Calculated properties

Crystal  Space group  Functional  Result  expt.
Cu2Al4S7  C2  HSE06 hybrid DFT  calculated least direct gap 3.25 eV; density 2.96 g/cm³; energy above competing phases 5 meV/atom  -
Zr2N2Po  P42/nmc  HSE06 hybrid DFT  calculated least direct gap 1.07 eV; calculated band gap with spin-orbit coupling 0.42 eV  -
KSr2NClF  P3m1  r2SCAN meta-GGA  calculated least direct gap 2.02 eV  -
Ba2Sr2SiTe2  I212121  HSE06 hybrid DFT  calculated least direct gap 1.14 eV  -
RbZnAlF6  Imma  HSE06 hybrid DFT  calculated least direct gap 7.38 eV  -
ZnBePN3  Cc  r2SCAN meta-GGA  calculated least direct gap 5.35 eV  -
Bi3Ga5O12  Ia-3d  r2SCAN meta-GGA  calculated least direct gap 3.80 eV  -
K2HF  R-3m  HSE06 hybrid DFT  calculated least direct gap 5.66 eV  -
α-Mg2GeO4  -  HSE06 hybrid DFT  calculated least direct gap 5.50 eV; density 4.03 g/cm³; energy above competing phases 12 meV/atom  density 4.02 g/cm³ (orthorhombic); Mg2GeO4 (spinel, Fd-3m): optical gap 5.1 eV (film, spectroscopic ellipsometry)
Si2BAs  I-42d  HSE06 hybrid DFT  calculated least direct gap 0.63 eV; calculated band gap with spin-orbit coupling 0.58 eV  -
Y2Te3  R-3m  HSE06 hybrid DFT  calculated least direct gap 2.34 eV; calculated band gap with spin-orbit coupling 1.34 eV  -
NaBa2Sr2SiS4  I-4  HSE06 hybrid DFT  calculated least direct gap 2.25 eV; calculated band gap with spin-orbit coupling 2.12 eV  -
Hg2P2Se6  C2/m  HSE06 hybrid DFT  calculated least direct gap 2.05 eV  -
SrLaMgFeO6  R3  HSE06 hybrid DFT  calculated least direct gap 2.37 eV  -
MgCdZn3O5  P21/c  HSE06 hybrid DFT  calculated least direct gap 2.60 eV; density 5.18 g/cm³; energy above competing phases 49 meV/atom  -
Ag3Zn2TaO6  C2/m  HSE06 hybrid DFT  calculated least direct gap 2.64 eV; calculated band gap with spin-orbit coupling 2.60 eV  -